Calculated properties

| formula | case | functional | remark | result |
|---|---|---|---|---|
| the reaction CH3CHCH2* → CH2CHCH2* + H* on Al/Rh-terminated RhAl(110) precovered with 5.9 Al(CH3) per nm² | 1.01 nm² cell | harmonic transition-state theory on rev-vdW-DF2 | this method missed its lab check on clean surfaces' barriers; the surface itself rearranges; an adsorbed state may be short-lived; the layer rearranges into a higher form than its reference, and a lower one may exist | log10 of the backward rate constant in s⁻¹ (300 °C, per site at unit coverages) 1.5 |
| the reaction Rh(cod)(Cp)* + O* → Rh(cyclo[CCH2CH2CHCHCH2CH2CH])(Cp)* + OH* on Rh(100) | cod: 1,5-cyclooctadiene | harmonic transition-state theory on rev-vdW-DF2 | this method missed its lab check on barriers; an adsorbate's ring lies on the surface, and has nearly left its metal | log10 of the backward rate constant in s⁻¹ (300 °C, per site at unit coverages) -17.3 |
| reaction MoCp2Cl2* + O* → Mo(cyclo[CCHCHCHCH])CpCl2* + OH* on Mo(110) | - | harmonic transition-state theory on RPBE//rev-vdW-DF2 | an adsorbate's ring lies on the surface, and has nearly left its metal; the path may rise further; the barrier may be far too high, as the path may not begin at the reactant's lowest pose; only an estimate, as no saddle converged; further bonds break past the saddle | log10 of the backward rate constant in s⁻¹ (300 °C, per site at unit coverages) -9.1 |
| the reaction Al(CH3CH(CH2)CH3)3Cl* → Al(CH3CH(CH2)CH3)3* + Cl* on Al/Cu-terminated η2-CuAl(001) (axes b < c < a) | - | harmonic transition-state theory on r²SCAN+rVV10//rev-vdW-DF2 | the same calculation in rev-vdW-DF2 missed its lab check on barriers; a pose with a barely broken bond is lower | log10 of the backward rate constant in s⁻¹ (300 °C, per site at unit coverages) 5.5 |
| elementary step Si2H6* → SiH3SiH2* + H* on the F-precovered (5.1 per nm²) Si-terminated IrSi(011) surface, axes b < a < c | 1.57 nm² cell | harmonic transition-state theory on optB88-vdW//rev-vdW-DF2 | the same calculation in rev-vdW-DF2 missed its lab check on clean surfaces' barriers; a bond is so stretched that an adsorbate may be little more than its pieces | log10 of the backward rate constant in s⁻¹ (300 °C, per site at unit coverages) -0.2 |
| the reaction AlH(CH3)2* → AlH(CH3)* + CH3* on Al-terminated γ-TiAl(110) precovered with 4.4 N(CH3)2 per nm² | 1.37 nm² cell | harmonic transition-state theory on RPBE//rev-vdW-DF2 | the layer rearranges into a higher form than its reference, and a lower one may exist; only an estimate, as no saddle converged; further bonds break past the saddle | log10 of the backward rate constant in s⁻¹ (300 °C, per site at unit coverages) -0.8; log10 of the reaction probability per collision from the gas (300 °C, if the layer doesn't block it) -18.6 |
| reaction TaH(NH2)Cp2* → Ta(NH2)Cp2* + H* on N-terminated ε-TaN(10-11) | - | harmonic transition-state theory on rev-vdW-DF2 | this method missed its lab check on barriers | log10 of the backward rate constant in s⁻¹ (300 °C, per site at unit coverages) 1.6 |
| Al–CH3CH(CH2)CH3 bond cleavage in Al(CH3CH(CH2)CH3)(CH3)* to Al(CH3)* + CH3CH(CH2)CH3* on the Al-terminated (110) surface of D023-ZrAl3 | - | harmonic transition-state theory on r²SCAN+rVV10//rev-vdW-DF2 | the same calculation in rev-vdW-DF2 missed its lab check on barriers; no saddle, as the path falls straight to the products | log10 of the backward rate constant in s⁻¹ (300 °C, per site at unit coverages) 10.5 |